Task: estimate the GGA-PBEsol result for AlGaNP (P3m1) (uniaxial strain ε = -2.4% along [11-20]).
Answer: mean transverse strain 0.670 %

Q: What does GGA-PBEsol give for CdBe4S5 (R3m)?
A: The energy of formation is -0.91 eV/atom.